DFT results

compound  symmetry  system  method  remark  result
gas-phase ion-pair formation e⁻ + Si(OH)(OEt)2 → Si(OEt)2⁺ + OH⁻ + e⁻  -  -  PBE0-D3(BJ)//ωB97X-D3(BJ)  not checked against measurements  thermochemical threshold at 0 K 9.97 eV
cubic intermetallic NiAl  #221  aluminum interstitial  RPBE + dilute-defect thermodynamics  not checked against measurements; a host atom left its site as it relaxed; may not be converged with the cell's size; may depend on the cell's size  effective energy of formation of the defect at low temperature, stoichiometric crystal 5.24 eV